At the DFT-r2SCAN level, NaAcO2 (Pnma) shows a clamped-ion permittivity ε_∞ computed with the r2SCAN functional of 3.51.